{"formula": "Mn3Rh3Si2B", "sg": "P-62m", "xc": "DFT-r2SCAN", "ρ [g/cc]": 7.93, "energy relative to the most stable decomposition products [meV per atom]": 70, "atomization energy per atom [eV atom⁻¹]": 5.22, "DOS at the Fermi level [per eV per atom]": 0.36}
{"formula": "Sr2RhO5", "sg": "Pnma", "xc": "DFT-r2SCAN", "magnetic moment [Bohr magnetons per atom]": 0.00}
{"formula": "TlTiF5", "sg": "Pnma", "xc": "r2SCAN+rVV10", "modulus of rigidity [GPa]": 9, "E-modulus [GPa]": 24}
{"formula": "Ag2RhSiSe5", "sg": "I4/mmm", "xc": "r2SCAN+rVV10", "magnetic moment [Bohr magnetons per atom]": 0.00}
{"formula": "CaNi2SiH", "sg": "Cmcm", "xc": "DFT-r2SCAN", "modulus of rigidity [GPa]": 70, "E-modulus [GPa]": 175}
{"formula": "ZnNi2ZrO5", "sg": "P3", "xc": "r2SCAN+U", "ρ [g/cc]": 6.09, "energy relative to the most stable decomposition products [meV per atom]": 92}
{"formula": "Al4As2Se3", "sg": "P42/mcm", "xc": "r2SCAN+rVV10", "formation energy from the elements [eV atom⁻¹]": -0.80}
{"formula": "Y3MnO6", "sg": "P21/c", "xc": "r2SCAN+U", "calculated smallest direct gap [eV]": 1.52}
{"formula": "Zr3MoN5", "sg": "P21/m", "xc": "DFT-r2SCAN", "atomic volume [Å³/atom]": 12.6}
{"formula": "InSnSiN3", "sg": "Cc", "xc": "r2SCAN+rVV10", "atomic volume [Å³/atom]": 12.7}
{"formula": "Cr4TcMn5H10", "sg": "P4/mmm", "xc": "DFT-r2SCAN", "atomic volume [Å³/atom]": 7.3}
{"formula": "Ag5BiSeS3", "sg": "P21", "xc": "r2SCAN+rVV10", "magnetic moment [Bohr magnetons per atom]": 0.00}
{"formula": "In2V3Mo6S18", "sg": "P-1", "xc": "DFT-r2SCAN", "formation energy from the elements [eV atom⁻¹]": -0.93}
{"formula": "Tl2Hg2Cd4Te7", "sg": "P42nm", "xc": "r2SCAN+rVV10", "ρ [g/cc]": 6.74, "energy relative to the most stable decomposition products [meV per atom]": 54, "atomization energy per atom [eV atom⁻¹]": 2.28}
{"formula": "boron nitride (BN)", "sg": "P63/mmc", "xc": "AFQMC on cohesion (against r2SCAN)", "AFQMC correction to the cohesive energy [eV atom⁻¹]": -0.09}
{"formula": "BaSn2Sb2", "sg": "P63/mmc", "xc": "r2SCAN+rVV10", "modulus of rigidity [GPa]": 25, "E-modulus [GPa]": 62}
{"formula": "LaFe2Co11", "sg": "P4/mbm", "xc": "DFT-r2SCAN", "atomic volume [Å³/atom]": 12.8}
{"formula": "CaCl2F8", "sg": "C2/c", "xc": "DFT-r2SCAN", "bulk modulus [GPa]": 22}
{"formula": "Y3MoN5", "sg": "Pbcn", "xc": "DFT-r2SCAN", "atomic volume [Å³/atom]": 15.2}
{"formula": "iron platinum (FePt)", "sg": "Imma", "xc": "DFT-r2SCAN", "ρ [g/cc]": 14.98, "energy relative to the most stable decomposition products [meV per atom]": 14, "atomization energy per atom [eV atom⁻¹]": 5.50, "DOS at the Fermi level [per eV per atom]": 0.53, "measured": "FePt (tetraferroplatinum, tetragonal, P4/mmm): density = 15.16 g/cm³"}
{"formula": "RhSbTe", "sg": "P213", "xc": "DFT-r2SCAN", "magnetic moment [Bohr magnetons per atom]": 0.00}
{"formula": "FeSi", "sg": "C2/m", "case": "(20-1) surface", "xc": "DFT-r2SCAN", "surface formation energy [J/m^2]": 1.85}
{"formula": "Ni3CuGe4", "sg": "Pm", "xc": "r2SCAN+rVV10", "modulus of rigidity [GPa]": 40, "E-modulus [GPa]": 107}
{"formula": "NbMn2AlC2", "sg": "P63/mmc", "case": "(10-12) surface", "xc": "DFT-PBEsol", "surface formation energy [J/m^2]": 2.22}
{"formula": "Cs4InSn2Bi", "sg": "C2/c", "xc": "DFT-r2SCAN", "ρ [g/cc]": 4.74, "energy relative to the most stable decomposition products [meV per atom]": 44, "atomization energy per atom [eV atom⁻¹]": 2.15}
{"formula": "ScIrSb", "sg": "F-43m", "xc": "DFT-r2SCAN", "ρ [g/cc]": 9.49, "atomization energy per atom [eV atom⁻¹]": 5.54, "DOS at the Fermi level [per eV per atom]": 0.821}
{"formula": "Ti2SnO5", "sg": "Pnma", "xc": "r2SCAN+rVV10", "formation energy from the elements [eV atom⁻¹]": -2.80}
{"formula": "Ga5Ge3", "sg": "Pm", "xc": "DFT-r2SCAN", "formation energy from the elements [eV atom⁻¹]": 0.04}
{"formula": "Y2FeS4", "sg": "P-1", "xc": "r2SCAN+rVV10", "max. atomic moment [Bohr magnetons]": 3.15, "saturation magnetization [T]": 0.00, "absolute DOS spin polarization at EF [%]": 0.00, "energy gain of the FM state over the most stable alternative spin configuration [meV per magnetic atom]": -160}
{"formula": "Ca3ZrO5", "sg": "P21/c", "xc": "DFT-r2SCAN", "magnetic moment [Bohr magnetons per atom]": 0.00}
{"formula": "Bi2Cu2O5", "sg": "Pbcm", "xc": "r2SCAN+rVV10", "atomic volume [Å³/atom]": 13.6}
{"formula": "In7Si2", "sg": "P4/mmm", "xc": "DFT-r2SCAN", "atomic volume [Å³/atom]": 24.3}